First-principles data

At the PBEsol+D3 level, SeS7 in P1 shows a theoretical E_gap of 1.57 eV.
At the GGA-PBEsol level, rosiaite-type PbSb2O6 shows an elastic stiffness constant C44 of 40.49 GPa, an isotropic Poisson ratio (VRH) of 0.305, a vL (polycrystal) of 4.880 km s⁻¹, a polycrystalline transverse sound velocity of 2.586 km s⁻¹ and a θD from elastic constants of 351.3 K.